With r2SCAN molecular dynamics, we obtain for the O primary knock-on atom (PKA) in SiO2 (α-quartz structure, bonded to 2 Si, 180-atom cell at 0 K, kicked about 3° off [10-10], 28° from pointing at a bonded neighbour, on a line that passes 0.8 Å from the Si atom 1.4 Å ahead, one trajectory after a recoil of 35.7 eV) a kinetic energy of the primary knock-on atom at 27.77 fs of 3.07 eV, a kinetic energy of the primary knock-on atom at 41.25 fs of 0.74 eV, a kinetic energy of the primary knock-on atom at 63.06 fs of 0.71 eV, a kinetic energy of the primary knock-on atom at 94.01 fs of 0.62 eV, a kinetic energy of the primary knock-on atom at 140.12 fs of 0.74 eV and a kinetic energy of the primary knock-on atom at 208.23 fs of 0.04 eV.